Relaxed structures from a DFT study of a Si vacancy near the interface of SiO2 on 4H-SiC(1-100)

They can include metastable forms and reference structures, such as a clean host or a free molecule. Learned potentials proposed many of the starting structures, and made any amorphous part.

A periodic cell (C80H4O69Si111, charge -1, net moment 3 μB), relaxed in r2SCAN:
264
Lattice="12.3112 0 0 0 10.0772 0 -0.1149 0.7693 25.09" pbc="T T T"
Si 7.629 5.169 0.189
Si 4.533 5.275 0.172
C 7.769 7.071 0.199
C 1.49 7.187 0.232
C 4.611 7.193 0.151
H 3.044 10.029 0.178
Si 1.481 5.3 0.305
Si 10.753 5.144 0.35
C 10.748 7.036 0.369
C 6.084 4.581 1.044
Si 6.105 2.698 1.132
Si 3.018 2.781 1.102
C 9.159 4.541 1.125
Si 3.058 7.762 1.131
Si 6.171 7.777 1.053
Si 9.187 2.695 1.226
Si 12.296 2.651 1.159
C 12.304 4.538 1.167
C 3.032 4.678 1.167
Si 9.219 7.761 1.196
Si 12.286 7.764 1.183
C 3.043 9.62 1.198
C 12.238 9.641 1.192
C 6.176 9.654 1.156
C 9.199 9.655 1.18
C 4.541 2.039 1.798
Si 1.508 0.196 2.042
Si 4.592 0.213 2.025
C 1.525 2.087 2.022
Si 7.666 0.192 2.092
Si 10.729 0.189 2.098
C 7.64 2.087 2.066
C 10.745 2.083 2.071
C 6.166 7.121 2.843
Si 3.056 5.233 2.94
Si 6.111 5.203 2.873
Si 9.186 5.212 2.915
Si 12.291 5.202 2.946
C 3.051 7.14 2.91
C 9.217 7.107 2.944
C 12.29 7.102 2.939
Si 1.538 2.712 3.803
Si 7.646 2.713 3.822
Si 10.748 2.706 3.834
C 1.515 4.598 3.835
C 7.654 4.597 3.798
C 10.734 4.593 3.814
C 4.595 4.751 3.8
Si 1.521 7.747 3.817
Si 4.61 7.74 3.779
Si 7.67 7.736 3.804
Si 10.754 7.735 3.833
C 1.505 9.629 3.818
C 4.603 9.642 3.803
C 7.677 9.616 3.844
C 10.742 9.623 3.855
Si -0.019 0.191 4.717
Si 3.06 0.192 4.694
Si 6.127 0.191 4.707
Si 9.205 0.188 4.729
C 9.214 2.085 4.715
C 12.283 2.087 4.705
C 2.916 2.022 4.781
C 6.266 2.02 4.787
Si 1.516 5.223 5.609
Si 4.594 5.211 5.574
Si 7.658 5.223 5.581
Si 10.741 5.225 5.593
C 1.517 7.12 5.606
C 4.603 7.127 5.582
C 7.671 7.117 5.588
C 10.751 7.117 5.609
Si -0.026 2.705 6.48
Si 3.058 2.709 6.466
Si 6.12 2.709 6.464
Si 9.208 2.704 6.489
C 3.057 4.597 6.501
C 6.125 4.594 6.473
C 9.207 4.596 6.483
C 12.274 4.597 6.497
Si -0.024 7.745 6.497
Si 3.066 7.741 6.481
Si 6.134 7.743 6.474
Si 9.208 7.746 6.485
C -0.025 9.633 6.498
C 3.053 9.623 6.485
C 6.134 9.623 6.489
C 9.215 9.634 6.505
C 4.592 2.076 7.342
C 1.498 2.084 7.376
C 7.673 2.083 7.377
C 10.754 2.09 7.4
Si 1.516 10.267 7.37
Si 4.593 10.258 7.351
Si 7.67 10.268 7.37
Si 10.755 10.269 7.391
Si 6.125 5.224 8.235
Si 3.057 5.222 8.28
Si 9.21 5.228 8.26
Si 12.266 5.226 8.278
C -0.034 7.12 8.29
C 3.064 7.116 8.277
C 6.148 7.115 8.252
C 9.213 7.123 8.27
Si 1.488 2.699 9.134
Si 4.596 2.703 9.085
Si 7.67 2.708 9.132
C 7.66 4.596 9.107
Si 4.624 7.732 9.144
C 4.599 9.616 9.129
Si 10.754 2.713 9.187
C 1.492 4.589 9.156
C 4.611 4.593 9.176
C 10.73 4.606 9.214
Si 1.518 7.744 9.153
Si 7.677 7.749 9.152
Si 10.734 7.75 9.181
C 1.504 9.63 9.16
C 7.683 9.634 9.151
C 10.759 9.639 9.179
C 3.054 2.047 9.925
C 6.113 2.071 9.972
C 9.202 2.081 10.036
Si 3.063 10.227 10.01
Si 6.131 10.264 9.998
Si 9.219 10.275 10.049
C -0.014 2.099 10.121
Si -0.02 10.272 10.084
Si 7.651 5.236 10.849
Si 1.486 5.237 10.918
C 1.52 7.127 10.938
C 4.666 7.113 10.938
C 7.684 7.134 10.945
Si 4.65 5.22 10.983
Si 10.72 5.259 11.018
C 10.714 7.152 10.998
Si 3.037 2.699 11.617
Si 6.07 2.676 11.719
Si 9.213 2.687 11.803
C 3.035 4.588 11.753
C 9.124 4.564 11.783
Si 3.112 7.697 11.78
Si -0.027 7.765 11.812
Si 6.176 7.801 11.835
C 3.075 9.569 11.802
C 6.14 9.675 11.771
C 9.223 9.694 11.845
Si -0.015 2.755 11.933
C 6.209 4.55 11.867
C -0.044 4.651 11.932
Si 9.179 7.817 11.879
C -0.018 9.627 11.888
C 4.518 2.09 12.601
C 7.606 2.117 12.642
C 1.613 2.05 12.657
C 10.737 2.089 12.73
Si 1.568 10.223 12.69
Si 4.593 10.276 12.658
Si 7.651 10.329 12.679
Si 10.763 10.292 12.793
O 8.701 4.945 13.159
O 3.278 6.926 13.24
O 12.242 7.108 13.319
Si 7.156 4.448 13.526
Si 2.987 5.334 13.456
O 6.384 7.494 13.469
O 8.978 7.563 13.517
Si 0.081 5.508 13.613
H 10.669 2.476 13.756
O 7.312 2.837 13.898
O 2.123 2.518 13.962
Si 3.767 2.774 14.129
H 4.626 9.821 14.065
O 1.56 5.245 14.203
O 1.715 9.722 14.227
O 7.613 9.72 14.198
O 4.002 4.403 14.335
Si 7.658 8.09 14.34
O 10.82 9.826 14.37
O 11.373 5.093 14.796
O 6.651 5.123 14.873
O 4.204 2.078 15.497
O 2.79 7.748 15.745
Si 1.755 9.004 15.667
O 7.65 7.812 15.937
Si 11.184 9.412 15.896
O 0.233 8.521 15.972
Si 11.321 4.689 16.359
Si 6.105 5.169 16.388
O 11.007 3.102 16.453
O 5.075 6.422 16.454
O 9.954 8.676 16.61
O 11.511 0.621 16.803
Si 3.987 7.538 16.832
O 2.273 10.105 16.755
Si 4.189 2.848 16.921
O 5.478 3.795 16.97
O 2.946 3.87 17.081
O 0.437 4.941 17.124
O 10.111 5.462 17.082
O 4.621 9.04 17.095
Si 8.502 8.355 17.245
O 7.409 5.279 17.288
Si 11.69 2.043 17.469
O 0.929 2.435 17.705
Si 3.581 10.159 17.726
Si 1.523 3.941 17.825
O 4.16 1.585 17.944
Si 8.795 5.541 18.022
O 7.772 9.644 17.962
O 3.254 7.111 18.218
O 8.675 7.151 18.354
O 11.027 2.157 18.93
O 8.901 4.368 19.155
O 3.182 9.6 19.195
O 1.799 4.357 19.357
Si 8.019 10.211 19.5
Si 3.338 8.02 19.562
O 9.595 9.806 19.613
O 7.889 1.795 19.778
O 4.824 7.784 20.137
Si 8.559 3.255 20.322
O 11.702 8.177 20.326
Si 11.282 2.173 20.533
O 2.09 7.604 20.471
O 7.016 9.323 20.47
Si 10.678 9.386 20.738
Si 1.2 4.364 20.86
O 11.544 0.653 21.037
O 0.2 3.099 21.002
O 0.371 5.755 21.043
O 9.904 2.795 21.104
Si 0.609 7.36 21.067
Si 6.112 8.074 21.072
O 6.935 6.681 21.23
O 7.778 4.188 21.429
O 2.436 4.183 21.917
O 9.683 8.979 21.933
Si 7.805 5.656 22.16
O 9.248 6.434 22.324
O 5.486 8.348 22.526
O 0.614 7.926 22.563
Si 9.383 7.894 23.063
O 2.938 8.971 23.109
Si 2.728 4.533 23.476
Si 1.408 8.802 23.65
Si 4.475 8.937 23.623
O 4.093 5.423 23.742
O 7.324 5.477 23.706
O 0.772 10.316 23.682
O 4.975 10.502 23.735
O 7.659 0.881 23.852
O 10.497 0.864 23.883
O 1.45 5.464 23.876
O 8.003 8.234 23.889
H 10.691 5.5 24.028
O 10.659 8.126 24.038
O 2.793 3.278 24.528
Si 11.983 1.041 24.568
Si 6.185 1.124 24.557
Si 9.075 1.202 24.602
O 6.03 2.742 24.718
O -0.107 2.661 24.762
O 9.089 2.824 24.811

A periodic cell (C80H4O69Si111, charge -1, net moment 1 μB), relaxed in r2SCAN:
264
Lattice="12.3112 0 0 0 10.0772 0 -0.1149 0.7693 25.09" pbc="T T T"
Si 7.601 5.182 0.223
Si 4.513 5.299 0.196
C 7.737 7.095 0.238
C 4.591 7.217 0.172
H 3.066 10.073 0.215
Si 1.456 5.324 0.317
C 1.474 7.218 0.252
Si 10.713 5.163 0.37
C 10.716 7.061 0.39
Si 2.986 2.818 1.147
C 6.054 4.596 1.083
Si 6.138 7.793 1.105
Si 12.251 2.677 1.161
C 9.126 4.561 1.163
C 12.276 4.564 1.174
C 3.005 4.706 1.182
Si 3.049 7.796 1.155
Si 9.192 7.789 1.231
Si 12.261 7.785 1.2
C 3.043 9.672 1.237
C 6.133 9.683 1.246
C 9.148 9.684 1.236
C 12.206 9.663 1.203
Si 6.036 2.731 1.307
Si 9.106 2.723 1.351
Si 1.478 0.222 2.048
C 1.484 2.112 2.02
Si 10.7 0.206 2.126
Si 4.569 0.261 2.132
C 10.713 2.1 2.093
Si 7.625 0.218 2.194
C 4.467 2.212 2.215
C 7.545 2.117 2.267
Si 6.09 5.186 2.91
Si 9.178 5.249 2.934
Si 3.027 5.256 2.949
C 3.058 7.146 2.93
C 6.131 7.1 2.889
Si 12.272 5.225 2.955
C 9.219 7.133 2.966
C 12.289 7.125 2.952
C 4.184 2.881 3.597
Si 1.51 2.735 3.795
C 4.524 4.417 3.781
C 1.496 4.615 3.836
C 10.728 4.604 3.823
C 7.664 4.666 3.806
Si 7.664 7.732 3.849
Si 1.524 7.768 3.832
Si 4.611 7.763 3.808
C 1.516 9.664 3.826
Si 10.746 2.714 3.851
Si 10.754 7.748 3.851
C 4.612 9.638 3.854
C 7.674 9.606 3.906
C 10.747 9.63 3.873
Si 7.626 2.805 4.075
C 3.155 2.185 4.554
Si -0.017 0.194 4.728
Si 3.092 0.236 4.673
C -0.009 2.09 4.709
C 9.247 2.069 4.748
Si 6.134 0.2 4.83
Si 9.21 0.181 4.759
Si 1.517 5.227 5.612
Si 4.601 5.156 5.564
Si 7.666 5.225 5.598
Si 10.748 5.222 5.603
C 1.524 7.121 5.607
C 4.612 7.071 5.559
C 7.694 7.105 5.617
C 10.764 7.112 5.618
Si 6.306 2.615 6.156
Si 3.125 2.709 6.395
C 6.133 4.557 6.44
Si 0.001 2.703 6.477
Si 9.248 2.684 6.504
C -0.025 4.592 6.497
C 3.063 4.587 6.485
C 9.224 4.579 6.487
Si -0.014 7.739 6.503
Si 3.083 7.733 6.462
Si 6.149 7.686 6.493
Si 9.226 7.732 6.502
C -0.008 9.626 6.499
C 3.072 9.636 6.457
C 9.24 9.611 6.521
C 6.151 9.527 6.551
C 4.682 2.059 7.199
C 7.707 2.027 7.321
C 1.559 2.072 7.303
Si 4.627 10.246 7.335
C 10.799 2.076 7.403
Si 7.688 10.221 7.38
Si 1.541 10.255 7.355
Si 10.775 10.255 7.399
Si 6.137 5.174 8.203
Si -0.029 5.214 8.276
Si 3.08 5.208 8.262
Si 9.228 5.207 8.258
C -0.018 7.107 8.289
C 3.083 7.107 8.258
C 6.165 7.061 8.262
C 9.234 7.099 8.278
Si 4.649 2.679 8.987
Si 1.533 2.682 9.085
Si 7.681 2.676 9.075
C 1.514 4.573 9.136
C 4.627 4.563 9.145
C 7.676 4.562 9.082
Si 1.538 7.731 9.141
Si 4.648 7.71 9.13
C 1.526 9.617 9.143
C 4.617 9.597 9.114
Si 10.782 2.696 9.179
C 10.752 4.588 9.211
Si 7.691 7.716 9.153
Si 10.751 7.732 9.185
C 7.708 9.599 9.158
C 10.782 9.619 9.179
C 3.101 2.029 9.864
C 6.135 2.045 9.927
C 9.218 2.057 10.003
Si 3.088 10.21 9.989
Si 6.152 10.239 9.979
Si 9.239 10.25 10.043
C 0.026 2.082 10.087
Si 0.004 10.255 10.072
Si 7.666 5.208 10.825
Si 1.507 5.217 10.901
C 1.54 7.109 10.923
C 4.683 7.091 10.923
C 7.702 7.105 10.943
Si 4.67 5.194 10.953
Si 10.739 5.239 11.011
C 10.733 7.132 10.999
Si 3.072 2.679 11.567
Si 6.09 2.655 11.676
C 3.057 4.567 11.728
Si 9.229 2.666 11.771
C 6.225 4.526 11.839
C 9.141 4.542 11.764
Si -0.006 7.746 11.804
Si 3.132 7.677 11.764
Si 6.192 7.778 11.823
C 3.095 9.55 11.784
C 6.158 9.654 11.755
C 9.243 9.673 11.839
Si 0.016 2.737 11.9
C -0.022 4.632 11.921
Si 9.194 7.794 11.877
C 0.003 9.609 11.876
C 1.643 2.031 12.616
C 4.542 2.07 12.566
C 7.623 2.098 12.611
Si 4.613 10.257 12.637
C 10.761 2.071 12.692
Si 1.591 10.205 12.669
Si 7.667 10.311 12.661
Si 10.783 10.277 12.78
O 8.713 4.924 13.137
O 3.294 6.907 13.226
O -0.039 7.089 13.312
Si 3.01 5.312 13.432
Si 7.167 4.428 13.5
O 6.395 7.482 13.462
O 8.989 7.548 13.518
Si 0.106 5.488 13.605
H 10.694 2.471 13.714
O 2.15 2.502 13.918
O 7.322 2.816 13.867
H 4.641 9.813 14.047
Si 3.792 2.756 14.094
O 1.586 5.219 14.19
O 1.732 9.708 14.21
O 7.624 9.712 14.184
O 4.029 4.384 14.31
Si 7.666 8.083 14.332
O 10.838 9.83 14.365
O 6.664 5.106 14.849
O 11.403 5.085 14.801
O 4.209 2.07 15.475
O 2.793 7.735 15.743
Si 1.765 8.996 15.652
O 7.653 7.817 15.932
Si 11.193 9.416 15.892
O 0.241 8.522 15.966
Si 11.343 4.687 16.366
Si 6.117 5.158 16.363
O 5.08 6.407 16.442
O 11.025 3.101 16.462
O 9.957 8.688 16.607
O 2.288 10.102 16.733
O 11.524 0.62 16.808
Si 3.993 7.523 16.826
Si 4.202 2.838 16.899
O 5.492 3.784 16.946
O 2.958 3.857 17.089
O 0.455 4.935 17.142
O 10.129 5.46 17.087
O 4.63 9.024 17.087
Si 8.504 8.363 17.239
O 7.424 5.275 17.261
Si 11.701 2.039 17.48
O 0.94 2.429 17.73
Si 3.593 10.152 17.705
Si 1.54 3.933 17.842
O 4.182 1.573 17.921
Si 8.8 5.544 18.01
O 7.774 9.651 17.965
O 3.266 7.103 18.22
O 8.675 7.153 18.344
O 11.028 2.152 18.938
O 8.888 4.383 19.158
O 3.182 9.603 19.176
O 1.819 4.349 19.378
Si 8.01 10.222 19.504
Si 3.327 8.026 19.556
O 9.582 9.81 19.629
O 7.885 1.809 19.789
O 4.802 7.794 20.162
Si 8.552 3.276 20.33
O 11.676 8.179 20.365
Si 11.275 2.182 20.541
O 2.067 7.629 20.461
O 6.998 9.339 20.472
Si 10.656 9.397 20.764
Si 1.208 4.36 20.878
O 0.199 3.102 21.011
O 11.523 0.665 21.061
O 9.901 2.82 21.107
O 0.385 5.756 21.057
Si 0.6 7.366 21.081
Si 6.088 8.103 21.091
O 6.902 6.707 21.274
O 7.776 4.215 21.444
O 2.432 4.169 21.954
O 9.652 9.012 21.961
Si 7.782 5.679 22.189
O 9.218 6.468 22.359
O 5.461 8.417 22.538
O 0.615 7.918 22.584
Si 9.352 7.929 23.095
O 2.908 9.017 23.138
Si 2.732 4.534 23.509
Si 4.446 8.972 23.649
O 7.298 5.493 23.736
Si 1.376 8.828 23.666
O 0.697 10.326 23.685
O 4.084 5.445 23.765
O 4.92 10.538 23.808
O 7.569 0.947 23.925
O 10.413 0.931 23.935
O 1.442 5.452 23.904
O 7.977 8.272 23.931
H 10.646 5.523 24.047
O 10.637 8.158 24.06
Si 11.923 1.065 24.583
O 2.842 3.285 24.582
Si 6.11 1.151 24.661
Si 8.994 1.243 24.677
O 12.168 2.685 24.765
O 5.848 2.743 24.922
O 8.94 2.856 24.933

A periodic cell (C80H4O69Si111), relaxed in r2SCAN:
264
Lattice="12.3112 0 0 0 10.0772 0 -0.1149 0.7693 25.09" pbc="T T T"
H 3.072 0.011 0.212
Si 7.598 5.18 0.208
Si 4.507 5.303 0.185
C 7.739 7.09 0.228
C 1.478 7.222 0.247
C 4.592 7.218 0.166
Si 1.456 5.328 0.309
Si 10.716 5.16 0.365
C 10.721 7.056 0.387
Si 2.99 2.832 1.149
C 6.051 4.597 1.077
Si 3.052 7.805 1.143
Si 6.139 7.788 1.087
Si 12.26 2.677 1.158
C 9.122 4.556 1.157
C 12.277 4.563 1.174
C 3.004 4.716 1.18
Si 9.194 7.775 1.222
Si 12.266 7.785 1.193
C 3.052 9.682 1.234
C 6.135 9.679 1.23
C 9.16 9.673 1.22
C 12.214 9.663 1.2
Si 6.028 2.733 1.274
Si 9.128 2.719 1.31
Si 1.485 0.226 2.044
C 1.492 2.115 2.023
Si 10.707 0.201 2.115
Si 4.58 0.277 2.119
C 10.715 2.096 2.089
Si 7.636 0.198 2.154
C 7.556 2.098 2.203
C 4.481 2.224 2.224
Si 6.071 5.185 2.901
Si 9.166 5.222 2.932
Si 3.018 5.266 2.941
C 6.134 7.099 2.882
C 3.061 7.166 2.927
Si 12.269 5.227 2.95
C 9.21 7.114 2.965
C 12.289 7.128 2.951
C 4.161 2.925 3.574
Si 1.522 2.746 3.789
Si 10.745 2.716 3.844
C 4.504 4.44 3.768
C 1.492 4.623 3.836
C 7.631 4.609 3.821
C 10.72 4.602 3.823
Si 7.663 7.719 3.838
Si 10.752 7.742 3.848
Si 1.524 7.777 3.831
Si 4.611 7.763 3.799
C 1.525 9.674 3.828
C 7.685 9.608 3.889
C 10.749 9.63 3.867
C 4.627 9.66 3.85
Si 7.646 2.743 3.956
C 3.189 2.197 4.558
Si -0.013 0.197 4.726
Si 3.1 0.252 4.677
C -0.013 2.092 4.707
Si 6.164 0.155 4.804
Si 9.221 0.173 4.759
C 9.217 2.071 4.752
Si 4.594 5.164 5.549
Si 1.514 5.233 5.61
Si 7.672 5.22 5.599
Si 10.75 5.224 5.603
C 1.525 7.127 5.606
C 4.616 7.079 5.557
C 7.69 7.1 5.609
C 10.763 7.112 5.617
Si 6.229 2.627 6.329
Si 3.111 2.72 6.394
C 6.136 4.538 6.43
Si -0.001 2.707 6.476
Si 9.25 2.692 6.513
C -0.026 4.594 6.497
C 3.065 4.595 6.484
C 9.223 4.582 6.489
Si -0.013 7.741 6.505
Si 3.081 7.734 6.466
Si 6.149 7.692 6.486
Si 9.229 7.729 6.503
C -0.008 9.628 6.497
C 3.075 9.639 6.457
C 6.158 9.559 6.539
C 9.24 9.612 6.519
C 4.657 2.057 7.234
C 7.707 2.04 7.342
C 1.557 2.075 7.302
Si 4.615 10.236 7.348
C 10.793 2.078 7.401
Si 7.701 10.225 7.392
Si 1.539 10.257 7.359
Si 10.779 10.255 7.403
Si 6.138 5.174 8.214
Si -0.029 5.217 8.28
Si 3.076 5.213 8.267
Si 9.23 5.211 8.267
C -0.018 7.109 8.288
C 3.083 7.109 8.258
C 6.165 7.066 8.25
C 9.233 7.102 8.277
Si 4.64 2.686 9.027
Si 1.53 2.686 9.091
Si 7.686 2.684 9.109
C 1.514 4.576 9.138
C 4.626 4.568 9.148
C 7.676 4.568 9.088
Si 1.536 7.733 9.146
Si 4.645 7.708 9.136
C 1.527 9.62 9.143
C 4.619 9.596 9.117
Si 10.783 2.699 9.185
C 10.751 4.59 9.212
Si 7.694 7.718 9.157
Si 10.752 7.734 9.19
C 7.707 9.604 9.159
C 10.781 9.622 9.179
C 3.095 2.03 9.874
C 6.134 2.047 9.94
C 9.222 2.059 10.013
Si 3.086 10.209 9.998
Si 6.151 10.241 9.991
C 0.025 2.084 10.087
Si 0.005 10.257 10.078
Si 9.242 10.252 10.053
Si 7.666 5.213 10.838
Si 1.506 5.22 10.908
C 1.54 7.112 10.924
C 4.684 7.093 10.924
C 7.701 7.11 10.942
Si 4.669 5.199 10.966
Si 10.74 5.242 11.019
C 10.733 7.134 10.999
Si 3.069 2.682 11.582
Si 6.089 2.657 11.696
C 3.057 4.57 11.731
Si 9.232 2.669 11.787
C 6.225 4.529 11.846
C 9.141 4.544 11.77
Si -0.006 7.748 11.809
Si 3.131 7.679 11.769
Si 6.193 7.781 11.83
C 3.096 9.551 11.786
C 6.158 9.655 11.76
C 9.243 9.675 11.843
Si 0.016 2.74 11.908
C -0.021 4.634 11.923
Si 9.195 7.798 11.883
C 0.003 9.611 11.878
C 1.64 2.032 12.623
C 4.539 2.071 12.575
C 7.624 2.099 12.621
Si 4.612 10.258 12.646
C 10.764 2.073 12.7
Si 1.59 10.205 12.678
Si 7.668 10.311 12.671
Si 10.784 10.278 12.789
O 8.713 4.928 13.141
O 3.299 6.908 13.225
O -0.042 7.089 13.312
Si 3.011 5.315 13.441
Si 7.169 4.432 13.516
O 6.396 7.479 13.462
O 8.988 7.547 13.517
Si 0.104 5.49 13.614
H 10.701 2.471 13.723
O 2.146 2.508 13.922
O 7.322 2.818 13.874
Si 3.788 2.757 14.108
H 4.642 9.808 14.054
O 1.586 5.223 14.191
O 1.735 9.705 14.213
O 7.623 9.707 14.189
O 4.03 4.384 14.312
Si 7.666 8.077 14.34
O 10.837 9.826 14.366
O 11.399 5.08 14.8
O 6.668 5.109 14.861
O 4.206 2.066 15.482
O 2.793 7.731 15.742
Si 1.764 8.992 15.66
O 7.652 7.808 15.936
Si 11.192 9.411 15.897
O 0.239 8.517 15.962
Si 11.337 4.681 16.368
Si 6.114 5.157 16.376
O 5.075 6.403 16.443
O 11.023 3.094 16.459
O 9.954 8.68 16.603
O 2.285 10.099 16.738
O 11.522 0.614 16.81
Si 3.99 7.52 16.831
Si 4.199 2.834 16.91
O 5.491 3.778 16.948
O 2.957 3.856 17.088
O 0.451 4.931 17.139
O 10.12 5.453 17.081
O 4.626 9.021 17.092
Si 8.505 8.356 17.244
O 7.415 5.276 17.279
Si 11.7 2.035 17.479
O 0.939 2.425 17.726
Si 3.59 10.148 17.714
Si 1.537 3.93 17.84
O 4.177 1.569 17.929
Si 8.799 5.54 18.016
O 7.772 9.645 17.962
O 3.259 7.098 18.222
O 8.681 7.15 18.35
O 11.029 2.15 18.938
O 8.894 4.378 19.163
O 3.177 9.596 19.183
O 1.812 4.344 19.377
Si 8.009 10.219 19.499
Si 3.324 8.019 19.559
O 9.582 9.805 19.625
O 7.884 1.803 19.786
O 4.801 7.787 20.163
Si 8.554 3.266 20.327
O 11.675 8.171 20.361
Si 11.274 2.174 20.541
O 2.069 7.62 20.47
O 7 9.333 20.47
Si 10.658 9.391 20.756
Si 1.203 4.353 20.875
O 0.197 3.094 21.018
O 11.525 0.656 21.06
O 9.899 2.806 21.11
O 0.381 5.749 21.062
Si 0.598 7.357 21.078
Si 6.092 8.095 21.081
O 6.909 6.701 21.267
O 7.776 4.203 21.445
O 2.429 4.162 21.952
O 9.655 9.005 21.958
Si 7.782 5.668 22.179
O 9.219 6.455 22.367
O 5.472 8.404 22.537
O 0.607 7.914 22.583
Si 9.354 7.922 23.085
O 2.911 9.005 23.129
Si 2.729 4.531 23.501
Si 4.45 8.965 23.632
O 7.293 5.484 23.73
Si 1.379 8.824 23.653
O 0.714 10.328 23.684
O 4.08 5.444 23.762
O 4.92 10.532 23.795
O 7.575 0.945 23.915
O 10.429 0.917 23.925
O 1.44 5.45 23.903
O 7.98 8.274 23.928
H 10.641 5.51 24.045
O 10.635 8.152 24.06
Si 6.111 1.147 24.637
Si 11.936 1.063 24.573
O 2.841 3.291 24.589
Si 9.007 1.231 24.652
O 12.173 2.684 24.767
O 5.838 2.739 24.899
O 8.968 2.847 24.901
